DFT results

Li2TaNbSe6 [P4/m] | DFT (PBE) | density of electronic states g(E) within roughly 0.2 eV on either side of the Fermi level 0.254 states/eV per atom
InNaSe [#123] | optB86b-vdW (remark: doubtful) | density of electronic states g(E) within roughly 0.2 eV on either side of the Fermi level 0.341 states/eV per atom
GaAl2N2As [I-4m2] | DFT (LDA) | density of electronic states g(E) within roughly 0.2 eV on either side of the Fermi level 0.145 states/eV per atom
HfNi2Si2 [#139], under uniaxial strain of +1% in the [001] direction | DFT (PBEsol) | density of electronic states g(E) within roughly 0.2 eV on either side of the Fermi level 0.538 states/eV per atom | E(ε) − E(0) 0.627 meV/atom | σ (uniaxial, tension positive) 1.685 GPa
Eu2STe [#123], under uniaxial strain of +1% in the [001] direction | DFT (PBEsol) (remark: doubtful) | density of electronic states g(E) within roughly 0.2 eV on either side of the Fermi level 0.059 states/eV per atom | spin polarisation near the Fermi level 98.45 %
RhPtCu6 [P-6m2] | LAK | density of electronic states g(E) within roughly 0.2 eV on either side of the Fermi level 0.496 states/eV per atom
antiperovskite MgCo3C [#221] | DFT (LDA) | density of electronic states g(E) within roughly 0.2 eV on either side of the Fermi level 0.761 states/eV per atom | spin polarisation near the Fermi level -49.16 % | maximum atom-resolved spin moment 0.333 Bohr magnetons
CuIn [#123], P4/mmm before relaxation | DFT (r2SCAN) | density of electronic states g(E) within roughly 0.2 eV on either side of the Fermi level 0.325 states/eV per atom | Fermi velocity averaged over the Fermi surface 11.52 10⁵ m/s
Ni6BAs2 [P-62m] | DFT (PBEsol) | density of electronic states g(E) within roughly 0.2 eV on either side of the Fermi level 0.260 states/eV per atom
TaGe [#194] | DFT (PBE) | density of electronic states g(E) within roughly 0.2 eV on either side of the Fermi level 0.827 states/eV per atom | Fermi velocity averaged over the Fermi surface 4.168 10⁵ m/s
1T-PtSe2 [P-3m1] | rev-vdW-DF2 (remark: doubtful) | density of electronic states g(E) within roughly 0.2 eV on either side of the Fermi level 0.241 states/eV per atom | Fermi velocity averaged over the Fermi surface 3.977 10⁵ m/s
YLiSi [#189], biaxial ε_∥ = -1.2%, (0001) plane | DFT (PBEsol) (remark: doubtful) | density of electronic states g(E) within roughly 0.2 eV on either side of the Fermi level 0.108 states/eV per atom
BaCo2Bi2O [#123] | DFT (PBEsol) | density of electronic states g(E) within roughly 0.2 eV on either side of the Fermi level 1.082 states/eV per atom | spin polarisation near the Fermi level -27.76 % | maximum atom-resolved spin moment 1.378 Bohr magnetons
fcc calcium metal, under 2 GPa pressure | DFT (LDA) | density of electronic states g(E) within roughly 0.2 eV on either side of the Fermi level 1.196 states/eV per atom
fluorite-type nickel disilicide, biaxial ε_∥ = +1.2%, (001) plane | DFT (LDA) | density of electronic states g(E) within roughly 0.2 eV on either side of the Fermi level 0.293 states/eV per atom | Fermi velocity averaged over the Fermi surface 6.715 10⁵ m/s | E(ε) − E(0) 1.551 meV/atom | direction-averaged in-plane stress σ_ip (positive for tension) 1.785 GPa
VAsBr, atomically thin sheet | DFT (PBEsol) | density of electronic states g(E) within roughly 0.2 eV on either side of the Fermi level 0.819 states/eV per atom | spin polarisation near the Fermi level -26.80 % | maximum atom-resolved spin moment 0.481 Bohr magnetons
Ti5Nb [#47] | DFT (LDA) | density of electronic states g(E) within roughly 0.2 eV on either side of the Fermi level 1.757 states/eV per atom
AgAl [#187], under uniaxial strain of +0.8% in the [0001] direction | SCAN | density of electronic states g(E) within roughly 0.2 eV on either side of the Fermi level 0.246 states/eV per atom | Fermi velocity averaged over the Fermi surface 10.11 10⁵ m/s
Cu3GeO4 [Cm], on the lattice of Sn3GeO4 | vdW-DF-cx | density of electronic states g(E) within roughly 0.2 eV on either side of the Fermi level 0.797 states/eV per atom | maximum atom-resolved spin moment 0.008 Bohr magnetons
Hf3ZrCN3 [R3m], -1% uniaxial strain along [0001] | DFT (LDA) | density of electronic states g(E) within roughly 0.2 eV on either side of the Fermi level 0.273 states/eV per atom | E(ε) − E(0) 1.343 meV/atom | σ (uniaxial, tension positive) -3.833 GPa
D019 Ti3Sn [#194] | DFT (PBEsol) | density of electronic states g(E) within roughly 0.2 eV on either side of the Fermi level 1.075 states/eV per atom
WSnS3Te [#156] | DFT (LDA) | density of electronic states g(E) within roughly 0.2 eV on either side of the Fermi level 0.150 states/eV per atom
Ca2FeO3Cl, atomically thin sheet | DFT (PBE) | density of electronic states g(E) within roughly 0.2 eV on either side of the Fermi level 0.356 states/eV per atom | spin polarisation near the Fermi level -71.76 % | maximum atom-resolved spin moment 3.445 Bohr magnetons
InBiS2 [#187] | DFT (r2SCAN) | density of electronic states g(E) within roughly 0.2 eV on either side of the Fermi level 0.185 states/eV per atom | Fermi velocity averaged over the Fermi surface 4.135 10⁵ m/s
Ge3Si2C3 [#6], biaxial ε_∥ = +0.8%, (100) plane | GFN1-xTB (tight binding) | density of electronic states g(E) within roughly 0.2 eV on either side of the Fermi level 0.046 states/eV per atom | E(ε) − E(0) 1.117 meV/atom | direction-averaged in-plane stress σ_ip (positive for tension) 1.541 GPa
AgGaSeTe [Cm], -2.4% uniaxial strain along [001], other dimensions held | DFT (r2SCAN) | density of electronic states g(E) within roughly 0.2 eV on either side of the Fermi level 0.350 states/eV per atom | Fermi velocity averaged over the Fermi surface 6.848 10⁵ m/s
Sr2TiNbO6 [P4/mmm], -2.4% biaxial strain in the (110) plane, other dimensions held | DFT (PBEsol) | density of electronic states g(E) within roughly 0.2 eV on either side of the Fermi level 0.177 states/eV per atom | E(ε) − E(0) 21.40 meV/atom | direction-averaged in-plane stress σ_ip (positive for tension) -11.79 GPa
dhcp aluminium | DFT (LDA) | density of electronic states g(E) within roughly 0.2 eV on either side of the Fermi level 0.395 states/eV per atom
TiWRuAg [P4mm] | DFT (PBE) | density of electronic states g(E) within roughly 0.2 eV on either side of the Fermi level 0.578 states/eV per atom | Fermi velocity averaged over the Fermi surface 3.367 10⁵ m/s | orientationally averaged unscreened plasma frequency 3.540 eV | intraband plasma frequency ω_p (E ∥ ab) 4.040 eV | c-axis Drude plasma frequency 2.227 eV | ⟨ρλ⟩ (orientational average) 15.39 10⁻¹⁶ Ω m²
Sn2Zr2CGe3 [#160] | DFT (r2SCAN) | density of electronic states g(E) within roughly 0.2 eV on either side of the Fermi level 0.334 states/eV per atom
L10 CoPd | RPBE | density of electronic states g(E) within roughly 0.2 eV on either side of the Fermi level 1.263 states/eV per atom | Fermi velocity averaged over the Fermi surface 3.132 10⁵ m/s | spin polarisation near the Fermi level -76.38 % | maximum atom-resolved spin moment 1.975 Bohr magnetons [measured: CoPd (phase not stated): ordered moment 2 μB (for Co, neutron diffraction)]
HfTiVN3 [#107], biaxially strained by +2.4% in the (001) plane, cell otherwise fixed | DFT (PBEsol) | density of electronic states g(E) within roughly 0.2 eV on either side of the Fermi level 0.585 states/eV per atom | E(ε) − E(0) 25.28 meV/atom | direction-averaged in-plane stress σ_ip (positive for tension) 15.95 GPa